VO(OH) (Cmc21), temperature: 300 | r²SCAN+rVV10 | four-phonon scattering rate of heat-carrying phonons normalized to their total rate at 300 K (Boltzmann equation, r2SCAN functional): 7.3 % | phonon mean-free-path at a normalised accumulated thermal conductivity of 0.5 at 300 K (Peierls–Boltzmann equation, r²SCAN): 40.2 nm